Simulation summary

Crystal & Symmetry & Functional & Remark & Result \\
\hline
TiMoCu₂ & Imm2 & PBEsol & - & E_form 0.15 eV atom⁻¹ \\
spinel CdIn₂O₄ & - & PBEsol+D3(BJ) & without LO-TO splitting & highest phonon wavenumber at q = 0 (without LO–TO splitting) 595 cm-1 \\
KAlO₂ & I4̄2d & r2SCAN+D3(BJ) & - & maximum zone-centre phonon frequency ω_max of the modelled cell 867.3 cm-1 \\
Ga₂TeS & P6₃mc & r2SCAN+D3(BJ) & - & E_form -0.55 eV atom⁻¹ \\